First-principles data

PBEsol on HSE06 geometries predicts that the N_{As}–H_{i} center in zincblende gallium arsenide (charge 0, spin 1/2, about C3v symmetry, nucleus: As with 4 Ga at 2.45 Å, 6.08 Å from the atom with the most spin, mean of 3 alike) (remark: the isotropic part lacks core polarization; in a test radical the isotropic part was over 25% off the all-electron value) has a Fermi contact hyperfine constant of ⁷⁵As of 62.5 MHz and a ⁷⁵As anisotropic HFCC (A∥ − A_iso)/2 of 6.13 MHz.